Calculated properties

An O atom (bonded to 4 Zn; 2.67 Å from the defect) at an O vacancy (charge +2; the missing O was bonded to 4 Zn; nearest metals Zn at 1.9 Å, Zn at 1.9 Å, Zn at 2.1 Å, Zn at 2.3 Å and Zn at 3.4 Å) in amorphous oxide of In and Zn in the atomic ratio 1:5 was studied in r2SCAN meta-GGA (remark: such values missed their lab check; a learned potential made the glass; includes a lasting rearrangement of the glass; the sign means little, as η is near 1), where its quadrupole coupling C_Q of ¹⁷O equals 3.57 MHz and its field-gradient asymmetry η equals 0.95.
A surface Hf atom (bonded to 4 O and 4 F; 2.4 Å below the adsorbate-free surface's top heavy atom) beside reacted AlHMe2 (split into CH3Al (on F) and CH4 (with no bond to the surface)) on fluorinated (1̄11) facet of m-HfO₂ (θ_F = 18.3 nm⁻²) (adsorbed at an areal density of 0.76/nm²) was studied in PBEsol ΔSCF on r²SCAN+rVV10 geometries (remark: its lab check passed, but had no case like this; the surface is metastable, as it has a lower form; other products may be lower; less sure, as electrons probably drifted into a level that the hole pulls down; less sure for a transition metal in a compound), where its core-level Hf 4f7/2 binding-energy shift (relative to the substrate's own line) equals -0.63 eV.
Au on Si's site next to Te on Si's site in diamond cubic Si in Fd-3m (charge 0, spin 1/2, about Cs symmetry, nucleus: Si with 3 Si at 2.32 Å and 1 Au at 2.35 Å, 2.35 Å from the atom with the most spin) was studied in DD-PBE0 on HSE06 geometries, where its net spin on the atom (in its Voronoi cell) equals 0.015 electrons.
The Mo-O pair (Mo on Ru's site and interstitial O) in Ru in P63/mmc (96-site supercell, 1.89 Å apart, sharing no host neighbours, O beside 3 Ru) was studied in PBEsol on rescaled r²SCAN geometries (remark: not checked against measurements), where its binding energy (positive if they attract) equals 0.318 eV.
A Zn atom (bonded to 5 O; 3.08 Å from the defect) at an O vacancy with one H 2.3 Å away (charge +1; as H on metal; the missing O was bonded to 1 In, 1 Ga and 2 Zn; the metals nearest to the vacant site are Ga at 2.0 Å, Zn at 2.2 Å, Zn at 2.4 Å, In at 3.0 Å and Ga at 3.1 Å) in amorphous InGaZnO4 was studied in r2SCAN meta-GGA (remark: such values missed their lab check; a learned potential made the glass; the sign means little, as η is near 1), where its quadrupole coupling C_Q of ⁶⁷Zn equals -14.3 MHz and its field-gradient asymmetry η equals 0.99.
Within r2SCAN meta-GGA, the recoil ejection of F from the surface of F-modified Ge(100) (6.3 F atoms/nm² added to the clean p(2×2) buckled-dimer surface) (F recoil perpendicular to and away from the surface, outermost site, 1 F–Ge surface bond, cell area 1.28 nm², 0 K) (remark: Bader's method divides the host's own bonds unreliably) is found to have a mean Bader charge of the Ge bonded to it (before the kick) of 0.66 e.
Ga-site Sr (Sr_Ga) in ordered Ga₀.₈₇₅Al₀.₁₂₅As in F4̄3m (ordered alloy, 24g, As×4 at 2.46 Å on average) was studied in r2SCAN meta-GGA, where its unpaired electrons (charge 0) equals 1, its unpaired electrons (charge -1) equals 0.0 and its local moment on the Sr atom (charge 0, in its PAW sphere) equals 0.04 μB.
Within HSE06 on r²SCAN geometries, an O atom (bonded to 2 Ga and 2 Zn; 2.78 Å from the defect) at an O vacancy with one H 2.9 Å away (charge -1; as H on metal; the missing O was bonded to 3 Ga; the metals nearest to the vacant site are Ga at 1.6 Å, Ga at 1.6 Å, Ga at 2.1 Å, Ga at 3.4 Å and Ga at 3.4 Å) in amorphous oxide of Ga and Zn in the atomic ratio 5:1 (remark: such values missed their lab check; a learned potential made the glass; metals trap two of the electrons) is found to have a quadrupole coupling C_Q of ¹⁷O of -1.79 MHz.